DFT results

When the (001) face of cubic LiO₂ (space group Pa-3, #205) (d_slab = 9.6 Å) is calculated with BEEF-vdW, the DOS within ~0.2 eV of E_F is 1.044 states/eV per atom.

When trigonal CaAu₂AgAl₂ (space group P-3m1, #164) is calculated with TM, the DOS within ~0.2 eV of E_F is 0.361 states/eV per atom.

When cubic Pd₂P (space group Fm-3m, #225) is calculated with DFT-PBEsol, the DOS within ~0.2 eV of E_F is 0.678 states/eV per atom and the mean carrier speed at the Fermi energy is 5.708 10⁵ m/s.

When the (100) surface of CoTi2Si2 (space group P4/mbm) (8.8 Å film) is calculated with DFT-PBEsol, the DOS within ~0.2 eV of E_F is 0.594 states/eV per atom.

We ran hybrid DFT (HSE06) on the (10-11) surface of Co2Sb3 (space group R-3c) (5.2 Å film) and found that its DOS within ~0.2 eV of E_F is 0.534 states/eV per atom.

When a thin (100)-oriented layer of Nb₂Au (thickness ≈ 8 Å, Zr substituted for the outermost Nb) is calculated with hybrid DFT (HSE06) (remark: doubtful: the average over energy may be far from the value at the Fermi level itself, and can even change the other way), the DOS within ~0.2 eV of E_F is 0.749 states/eV per atom.

When the (100) face of tetragonal YVGe (space group P4/nmm, #129) (d_slab = 3.9 Å) is calculated with DFT-PBEsol, the DOS within ~0.2 eV of E_F is 1.197 states/eV per atom, the DOS spin polarization near E_F is -18.43 % and the largest single-site spin moment (m_max) is 0.189 Bohr magnetons.

When the (010) surface of WIrRh (space group P21/m) (6.5 Å film) is calculated with hybrid DFT (HSE06), the DOS within ~0.2 eV of E_F is 0.699 states/eV per atom.

When trigonal CuGaTe₂ (space group P3m1, #156) is calculated with DFT-PBEsol, the DOS within ~0.2 eV of E_F is 0.238 states/eV per atom and the mean carrier speed at the Fermi energy is 3.337 10⁵ m/s.

When the (10-10) surface of Fe2Co3Ga (space group P-3m1) (3.4 Å film) is calculated with DFT (r2SCAN), the DOS within ~0.2 eV of E_F is 0.478 states/eV per atom, the DOS spin polarization near E_F is -40.80 % and the largest single-site spin moment (m_max) is 3.164 Bohr magnetons.

We ran HISS on the (110) surface of Ru5Pt4 (space group I4/mmm) (11.5 Å film) and found that its DOS within ~0.2 eV of E_F is 0.668 states/eV per atom.

We ran hybrid DFT (HSE06) on the (101) face of tetragonal CaLa₄N₄ (space group I4/m, #87) (d_slab = 8.9 Å) and found that its DOS within ~0.2 eV of E_F is 0.519 states/eV per atom.